Computed values

crystal  space group  case  functional  remark  result
Ga3NPAs  P3m1  Se substituting for P, 1 in 4  PBE+D3(BJ)  doubtful: it includes the strain energy of another functional's geometry  substitution energy -0.1 eV
titanium orthosilicate  Cmmm  (100)-oriented surface, 9.4 Å film  HSEsol  -  calculated smallest direct gap 2.170 eV
Mg2TiGeO6  R3  N substituting for O (site 2 of 2), 1 in 24  DFT-HSE06  -  calculated gap between filled and empty levels 2.893 eV; net spin moment of the cell 1 μB; largest spin moment on one atom 0.622 μB
ZrSeS2  Pm  2D form, 2 layers  r2SCAN+D3(BJ)  -  mean distance to the nearest neighbour 2.390 Å; height between the outermost atoms 15.39 Å; mean spacing of the layers 9.206 Å
CuTe2Br  -  2D form  DFT-PBE  -  ionization potential 5.1 eV
InAlScYN4  Pmm2  -  DFT-PBE  -  mean electron effective mass 0.68 electron masses
Ga3AlN3P  Cm  (010) surface, 5.0 Å film  DFT-HSE06  -  calculated smallest direct gap 2.377 eV
In6TeSe3S2  -  Bi at the S position in a sheet, 1 in 6  DFT-PBEsol  doubtful: the moment doesn't fit the electron count, so bands are partly filled on this k-mesh  net spin moment of the cell 0.500 μB; largest spin moment on one atom 0.058 μB